At the r²SCAN+rVV10 and r²SCAN level, BiSiTe3 (R-3) shows a mean LO phonon frequency ω_LO of 15 meV.
At the r²SCAN level, ZnSc₂O₄ spinel shows a mean LO phonon frequency ω_LO of 79 meV.